Calculated properties

According to HSE06 on r2SCAN+rVV10 geometries, polar orthorhombic (Pca21) HfO2 with Al on 6.25% of the cation sites, Ti on 3.12% of the cation sites and compensating vacancies on 1.56% of the O sites (stress-free, one quasi-random Hf29Al2TiO63 cell, uniform polarization reversal through the tetragonal structure) (remark: not checked against measurements; the tetragonal structure is distorted) has a switching barrier of 66.1 meV per formula unit.
At the r2SCAN+rVV10 level, the etch step (*O)2(*SiH)SiH + HCl(g) → (*O)(*SiH)SiHCl + *OH (HCl breaking the Si-O back bond; O inserted in two of its back bonds) on H-terminated Si(100)-(2×1) (one H per dimer atom) (1.18 nm² surface cell) shows a change in the cell's outward dipole (with the products adsorbed, from the surface before the step) of 0.02 e Å.
At the PBEsol on HSE06 geometries level, a pair made of a Zn vacancy and antisite Ga on the Zn sublattice in IGZO (P2/m) (Ga and Zn ordered in rows, charge 0, spin 1/2, about Cs symmetry, nucleus: Ga with 5 O at 1.88 to 2.05 Å, part of the defect, 4.85 Å from the atom with the most spin) (remark: this charge is never the stable one; the isotropic part lacks core polarization) shows an isotropic ⁶⁹Ga hyperfine coupling a of -5.16 MHz and an axial ⁶⁹Ga hyperfine coupling b (A∥ = a + 2b) of 0.24 MHz.
At the RPBE//rev-vdW-DF2 level, the reaction AlH2(dmap)* → AlH(dmap)* + H* on Al/Ni-terminated NiAl(110) (dmap: 1-dimethylamino-2-propoxide) shows an activation barrier from the adsorbed reactant of 0.14 eV and an energy of the transition state relative to the gas-phase reactant of -0.76 eV.
At the HSE06 level, an O vacancy in amorphous In-Ga oxide (In:Ga = 2:1) (180-atom sample no. 1, Fermi level at the conduction band minimum, against ½O2) (remark: a learned potential made the glass; not checked against measurements) shows a lowest formation energy plus long-range migration barrier (charge +2) of 2.67 eV.
According to rev-vdW-DF2, the reaction Ru(acac)3(g) + 6 Al(CH3CH(CH2)CH3)3(g) → RuAl6(s) + Hacac(g) + 2 CH3CHCHC(CH3)O(g) + 18 CH3C(CH2)CH3(g) + 11/2 H2(g) + 2 H2O(g) (Hacac: acetylacetone (enol), acac: acetylacetonate) (remark: this method missed its lab check, putting depositions too far uphill) has an electronic reaction energy of 9.27 eV, a reaction free energy with each gas at 1 bar (200 °C) of -8.68 eV, a reaction free energy with each gas at 1 bar (300 °C) of -11.97 eV and a reaction free energy with each gas at 1 bar (400 °C) of -15.26 eV.
According to r2SCAN-D4//ωB97X-D3(BJ), the gas-phase ligand-exchange reaction MoF6 + SiH(CH3)3 → MoHF5 + SiF(CH3)3 (remark: not checked against measurements) has a reaction enthalpy at 298 K of -15.6 kJ/mol.
According to ωB97X-D3(BJ), gaseous NI2 (name: nitrogen diiodide) has a zero-point energy of 0.081 eV.
At the r2SCAN-D4//ωB97X-D3(BJ) level, the gas-phase reaction Hf(CH3O)(MeCp)2(CH3) + Si(NH2)4 → Hf(NHSi(NH2)3)(CH3O)(MeCp)(CH3) + MeCpH (second reactant: a molecular model of an amino group; surface modeled: silicon nitride; MeCpH: 1-methylcyclopentadiene) (remark: not checked against measurements; the new group bends back onto the metal, which a surface may not allow) shows a reaction enthalpy at 298 K of 31.3 kJ/mol.
According to rev-vdW-DF2, C2H4_ads → CH2CH_ads + H_ads on silicon-terminated CoSi2(111) (remark: this method missed its lab check) has an activation barrier from the adsorbed reactant of 0.89 eV and an energy of the transition state relative to the gas-phase reactant of 0.13 eV.
At the PBEsol + Boltzmann transport with a constant relaxation time level, tetragonal Ni2BaP4 (r2SCAN lattice parameters and atomic positions) (remark: the same calculation in r2SCAN missed its lab check on Hall coefficients for a constant mean free path) shows an ordinary weak-field Hall coefficient at 295 K (negative if electron-like) (field along a) of 2.84 ×10⁻¹⁰ m³/C, an ordinary weak-field Hall coefficient at 295 K (negative if electron-like) (field along c) of 3.25 ×10⁻¹⁰ m³/C and an ordinary weak-field Hall coefficient at 295 K (negative if electron-like) (averaged over directions) of 2.97 ×10⁻¹⁰ m³/C.
At the HSE06-D3(BJ)//r2SCAN+rVV10 level, Mo(CO)6 adsorbed on a full inhibitor layer of trimethoxy(propyl)silane (bound by Si(nPr)(OMe)3 + H* → SiC5H13O2* + CH4O; 2.8 per nm²) on non-crystalline SiO2 with 4.1 surface OH groups per square nanometer (1.45 nm² supercell) (remark: not checked against measurements; one patch of a glass that a learned potential made; the slab has a lower form) shows a molecular adsorption energy (negative if bound) of -0.52 eV.
According to HSE06 (partly with r2SCAN force constants) + T-matrix and Boltzmann transport, an interstitial O atom in zinc-blende gallium phosphide (F-43m) (charge state -2, free-carrier scattering neglected) (remark: the same calculation in r2SCAN missed its lab check on dopants that give free carriers; the defect's scattering is probably a little low) has a threshold defect concentration (lowering the lattice thermal conductivity at 300 K by 10%) of 2.6e+18 cm⁻³ and a threshold defect concentration (lowering the lattice thermal conductivity at 300 K by 50%) of 4.1e+19 cm⁻³.
At the RPBE//rev-vdW-DF2 level, CCHCHCHC* dissociation to CCHCHCC* + H* on the Al3Sc(111) surface exposing both Al and Sc (remark: a much lower path may exist) shows an activation barrier from the adsorbed reactant of 1.37 eV.
At the r2SCAN level, interstitial N paired with Mn substituting for Cu in copper (Fm-3m) (supercell, N_sites = 108) shows a Mn-N distance (in the most stable configuration found) of 1.85 Å.
According to transition-state theory on RPBE//r2SCAN+rVV10, the reaction CH3* + H* → CH4(g) (recombinative desorption) at two neighbouring atoms of a step's edge (Ge-CH3 and Ge-H) on otherwise H-covered Si(001)-2×1 with unrebonded SB steps (4.73 nm² cell) (remark: r2SCAN+rVV10 missed its lab check on barriers; a spin crossing wasn't calculated; a state with two lone dangling bonds may have a lower, spin-polarized form) has a log10 of the rate constant of crossing the barrier in s⁻¹ (400 °C) of -4.0, a log10 of the rate constant of crossing the barrier in s⁻¹ (600 °C) of -0.1, a log10 of the rate constant of crossing the barrier in s⁻¹ (800 °C) of 2.4 and a log10 of the rate constant of crossing the barrier in s⁻¹ (1000 °C) of 4.0.